At the binary-encounter-Bethe (BEB) theory on G0W0 levels//ωB97X-D3(BJ) level, gaseous Zr(OMe)4(SMe2) (name: (dimethyl sulfide)tetramethoxozirconium) (remark: not checked against measurements) shows a Maxwellian electron-impact ionization rate coefficient at Te = 2 eV of 9.6e-16 m³/s, a Maxwellian electron-impact ionization rate coefficient at Te = 3 eV of 7.5e-15 m³/s, a Maxwellian electron-impact ionization rate coefficient at Te = 5 eV of 4.7e-14 m³/s and a Maxwellian electron-impact ionization rate coefficient at Te = 10 eV of 2.4e-13 m³/s. According to rev-vdW-DF2, the reaction Hf(N(CH3)2)2(NH3)(Cp)* → Hf(N(CH3)2)2(Cp)* + NH3* on Hf/N-terminated HfN(100) (remark: this method missed its lab check) has a reaction barrier measured from the adsorbed reactant of 0.25 eV. At the r2SCAN on HSE06 geometries level, F on O's site next to Ge on Y's site in cubic Y2O3 in Ia-3 (charge -1, spin 1/2, on the Y site with 6 O at a mean 2.28 Å, about C1 symmetry, nucleus: O with 1 Ge at 1.92 Å and 3 Y at 2.26 to 2.42 Å, 1.92 Å from the atom with the most spin) (remark: in a test radical the isotropic part was over 25% off the all-electron value) shows a Fermi contact hyperfine coupling a_iso of ¹⁷O of -10.9 MHz and a ¹⁷O dipolar hyperfine coupling T (A∥ = a_iso + 2T) of -7.00 MHz. At the r2SCAN+rVV10 level, single Y atom on freestanding h-BN monolayer with a 21.8° tilt grain boundary of pentagon-heptagon (5-7) pairs containing N-N bonds (at the site with the largest binding energy) shows an out-of-plane position relative to the sheet centre plane of -2.11 Å, a q_Bader(Y) of 1.40 e, an atomic moment of yttrium by Hirshfeld analysis of 0.83 μB, a net spin moment of 1 μB, a minimum Y–N separation of 2.10 Å and a minimum Y–B separation of 2.89 Å. At the optB86b-vdW on r2SCAN geometries level, vacancy-assisted Ge migration in tantalum(III) nitride in P-6m2, hexagonal (N sublattice, paired with V_N, rich limits at the elemental references or the onset of spontaneous vacancy formation, other compounds not considered) (remark: the same calculation in r2SCAN missed its lab check; may not be converged with the cell's size; diffusion in real samples may be far faster) shows a Ta-rich activation energy for diffusion via equilibrium vacancies of 6.19 eV and a N-rich activation energy for diffusion via equilibrium vacancies of 8.85 eV. According to r2SCAN+rVV10, a freestanding (001)-oriented tetragonal HfO2 (P42/nmc) thin film with a thickness of 6 cation layers (indexing cell 3.6 × 3.6 × 5.2 Å, biaxial strain: +3%, adsorbates: none) (remark: not checked against measurements; it may have no barrier to the lower form; only metastable) has an effective coordination number in cation layer 1 from the surface, averaged over both faces of 4.9, an effective coordination number in cation layer 2 from the surface, averaged over both faces of 5.9 and an effective coordination number in cation layer 3 from the surface, averaged over both faces of 5.9. According to r²SCAN, an O atom (of a hydroxyl; neighbours Ga at 1.86 Å (which has 5 O), In at 2.28 Å (5 O); H at 0.973 Å; 0.97 Å from the defect) at interstitial H (charge +1; as a hydroxyl; nearest metals Ga at 2.5 Å, In at 2.9 Å, In at 2.9 Å, Ga at 3.0 Å and Ga at 3.2 Å) in amorphous ternary oxide containing indium and gallium in a mole ratio of 1 to 2 (remark: such values missed their lab check; a learned potential made the glass; the structure isn't a minimum in HSE06) has a ¹⁷O quadrupolar coupling constant C_Q of 7.49 MHz and a quadrupolar asymmetry parameter ηQ of 0.76. At the r2SCAN+rVV10 level, a PtSSe (S-Pt-Se from the bottom) on PtSe2 bilayer in AbC CbA stacking (stacking order: bottom → top, anions: uppercase, in-plane lattices: strained to match) (remark: not checked against measurements) shows an energy measured from that of the AbC AcB stacking sequence of 107.86 meV per unit cell, a vdW gap d_vdW (atomic plane to atomic plane) of 3.782 Å and a dipole potential step (upper vacuum relative to lower vacuum) of 640.5 mV. According to r2SCAN with HSE06 band edges, a substitutional P impurity at the Si site (PSi) in sinoite (disilicon dinitride oxide) (remark: a further charge may be stable; this method missed its lab check) has a minimum stable charge q_min of -3 e. At the PBEsol on HSE06 geometries level, a substitutional vanadium impurity at the Zr site in monoclinic zirconium(IV) oxide in P2_1/c, monoclinic (charge -2, spin 3/2, about C1 symmetry, nucleus: V with 6 O at 2.05 to 2.30 Å, part of the defect and with the most spin) (remark: not checked against measurements) shows a CQ(⁵¹V) of 0.96 MHz. At the r2SCAN+rVV10 level, the reaction Hf* + 4 F* + DME(g) → Hf vacancy + HfF4(DME)(g) (DME = 1,2-dimethoxyethane) at a top Hf atom (originally bonded to 6 F; already out on the surface, 6.3 Å from its lattice site) on fluorinated monoclinic HfO2(-111), with 18.3 F per nm² (in a rebuilt form of the surface, 1.31 nm² cell) (remark: not checked against measurements; the surface has many rebuilt forms, and lower ones may exist; the surface is metastable, as it has a lower form) shows an overall reaction energy per removed atom of 1.08 eV. According to one-shot HSE06 on r2SCAN+rVV10 orbitals and geometries, the 6-cation-layer unsupported (101) slab of anatase TiO2 (space group I41/amd) (p(2×1), clean surfaces, 1 Mg on Ti sites plus 1 O vacancy per 39 Å², dopants one cation layer below the surface) (remark: the same calculation in r2SCAN+rVV10 missed its lab check) has a Mg segregation energy relative to the central layer of the film, negative for favorable segregation of -0.030 eV per Mg. According to rev-vdW-DF2, the reaction HI* → H* + I* on Al-terminated θ-CuAl2(001) precovered with 6.8 I per nm² (supercell area of 1.46 nm²) (remark: the surface itself rearranges; the barrier may be too low, as DFT didn't follow the whole path) has a d(I–H) at the transition state for the bond being cleaved of 2.10 Å, an absolute value of the transition-state imaginary frequency, frozen slab of 571 cm⁻¹, a net charge on the adsorbate at the saddle point (Bader partitioning) of -0.64 e and a ΔE_ZPE‡ for the forward reaction of -0.07 eV. At the HSE06 level, an O vacancy with added H near the interface of amorphous ZrO2 on amorphous Al2O3 (0.1 Å into the amorphous Al2O3 from interface 1) (remark: one site in one model; includes a wider rearrangement of the stack; not checked against measurements) shows a H binding energy at fixed charge state q = -1 (free-atom reference, positive = bound) of 2.51 eV and a detachment energy of hydrogen as a free atom when the Fermi level lies at the conduction band edge of amorphous ZrO2 of 2.51 eV. At the r2SCAN ΔSCF on HSE06 geometries level, a Hf atom (bonded to 4 O at 1.95 to 2.09 Å and 2 F at 2.11 to 2.24 Å; bonded to the added F; 0.6 Å into the amorphous HfO2 from the interface) at an O vacancy with added 2 F (charge 0; 0.8 Å into the amorphous HfO2 from the interface) in a stack of amorphous SiO2 with an amorphous HfO2 overlayer (remark: atoms' shifts narrowly missed their lab check; one small model of the interface; includes a wider rearrangement of the stack; the frozen core made Hf's shifts 21% too large in test molecules) shows a Hf 4f CLS vs. the same atom with the defect absent of 0.62 eV. At the HSE06 level, interstitial Ti in ceria (CeO2) in Fm-3m (remark: a lower state may be missing; may be too deep; less sure for a partly filled d or f shell; r2SCAN misplaces the host's 4f levels; a charge may not be stable; the host's gap may be too narrow; a less sure level; this method missed its lab check) shows an ε(2+/1+) − Ev of 2.93 eV, an Ec − ε(2+/1+) of 0.70 eV, an ε(1+/0) − Ev of 2.97 eV and an Ec − ε(1+/0) of 0.66 eV. At the optB88-vdW//rev-vdW-DF2 level, CH3CH(CH3)OH(ads) → CH3CH(CH2)OH(ads) + H(ads) on acetylacetonate-covered Ir(111) (3.1 ligands/nm²) (1.61 nm² cell, acac: acetylacetonate) (remark: the same calculation in rev-vdW-DF2 missed its lab check on clean surfaces' barriers; the layer has a lower arrangement that the search missed; the layer rearranges into a higher form than its reference, and a lower one may exist; the search may have missed a lower arrangement of the layer) shows a reaction barrier measured from the adsorbed reactant of 1.47 eV and an Ea,app (from the gas-phase reactant) of 0.92 eV. At the HSE06-D3(BJ)//r2SCAN+rVV10 level, the reaction O-H* + O-PCl2* → (O)2PCl* + HCl (later ligand exchange; following O-H* + PCl3 → O-PCl2* + HCl; the grafted P is bonded to one O of the surface) on a-SiO2 surface, OH coverage 4.1 nm⁻² (1.45 nm² supercell) (remark: not checked against measurements; one patch of a glass that a learned potential made) shows a ΔE to the non-interacting products (reaction energy) of 0.37 eV, a reaction energy to the separated products at the best site found of 0.36 eV, a reaction energy to the adsorbed products, before desorption of 0.01 eV and a desorption energy of the volatile product of 0.36 eV. At the PBEsol on r2SCAN geometries level, a substitutional Ti impurity at the Ru site (TiRu) in ruthenium monosilicide in Pm-3m, cubic (chemical potentials bounded by the elemental phases or spontaneous vacancy formation, competing compounds not considered) (remark: not checked against measurements) shows a solution energy of Ti under Ru-rich conditions, relative to bulk Ti of 0.72 eV and a solution energy of Ti under Si-rich conditions, relative to bulk Ti of -0.20 eV. According to r2SCAN+rVV10//rev-vdW-DF2, the reaction Ru(EtCp)(dmpd)* → Ru(CH3C(CH2)CHC(CH2)CH2)(EtCp)* + H* on Ru(10-15) precovered with 11.8 H per nm² (1.69 nm² cell, dmpd: 2,4-dimethylpentadienyl) (remark: the same calculation in rev-vdW-DF2 missed its lab check on clean surfaces' barriers) has a reaction barrier measured from the adsorbed reactant of 0.64 eV and an Ea,app (from the gas-phase reactant) of -2.66 eV. At the HSE06 on r2SCAN+rVV10 geometries level, polar orthorhombic (Pca21) ZrO2 with Ba on 3.12% of the cation sites and Nb on 6.25% of the cation sites (stress-free, one quasi-random Zr29Nb2BaO64 cell, lowest unconstrained path found for polarization reversal in 32 formula units) (remark: not checked against measurements) shows a transition-state energy for polarization switching, relative to the initial polar state of 24.4 meV per formula unit. At the HSE06 level, a substitutional Zr impurity (ZrC) in diamond (carbon) (spin magnetic moments of 0 and 1 μB in charge states 0 and -1, respectively) (remark: such barriers missed their lab check, and real ones can be far lower) shows a classical electron capture barrier at charge 0 from the configuration coordinate diagram of 0.03 eV. At the PBEsol level, the Ti_Al substitutional defect at the coincidence interface between RhAl(110) and O-terminated SiO2(0001) (α-quartz) (1.25 nm² of interface per solute atom, surface cell ratio 10:6, relative rotation 0°, residual SiO2 strain 0.9% / -1.1%) (remark: the same calculation in r2SCAN missed its lab check; an idealized interface, with no sites tried inside the SiO2; the partner has distorted; the conductor would break within itself first; the fracture surfaces are metastable; the bare oxygen-rich face may have a lower form) shows a Δ(2γ_int) per solute atom in the Rice-Wang model, solute on the RhAl fracture surface (negative = embrittling) of 0.50 eV. According to r2SCAN+rVV10//rev-vdW-DF2, the reaction CO* → C* + O* on Al-terminated NiAl(100) (remark: not checked against measurements) has a ΔEr (each adsorbed species calculated separately) of -1.80 eV.